Simulation summary

| formula | symmetry | case | theory | substitution energy [eV] |
|---|---|---|---|---|
| TiRuSi | Pnma | point defect Hf_Ti, 1-in-8 replacement | HSE06 | -0.1 |
| HfZrSSe3 | P-3m1 | point defect Sc_Hf, 1-in-8 replacement | r²SCAN+D3(BJ) | 0.2 |
| Zr3AlC2 MAX phase | - | point defect La_Zr (6-fold site), 1-in-24 replacement | r2SCAN | 4.0 |
| Mg3Pt4Zn | C2/m | point defect Hg_Zn, 1-in-4 replacement | PBEsol | 1.0 |